Computed values

[PBEsol on r2SCAN geometries] Si(110) surface with every top-layer atom capped by a single H, recoil ejection of SiH from the surface, kick 50° from the outward normal at a random open azimuth to the group SiH as a whole, which has 3 Si-Si bonds to the surface and whose Si lies 1.22 Å below the highest atom, 1.25 nm² cell at 0 K (remark: the same calculation in r2SCAN missed its lab check on differences between elements' cohesive energies): energy to remove a neutral SiH fragment to infinity without any relaxation = 7.33 eV